Simulation summary

LAK on r2SCAN geometries run on amorphous InZnO_x (In/Zn = 1/3), O atom (bonded to 1 In and 3 Zn; 3.65 Å from the defect) at interstitial H (charge -1; as a hydroxyl; nearest metals Zn at 2.3 Å, Zn at 2.3 Å, Zn at 2.4 Å, Zn at 2.5 Å and Zn at 2.7 Å) (remark: such values missed their lab check; a learned potential made the glass; it may ionize in a larger cell; metals trap two of the electrons, and in HSE06 such forms are almost never as stable as charge +1; includes a lasting rearrangement of the glass; the sign means little, as η is near 1) finished: ¹⁷O C_Q = 1.55 MHz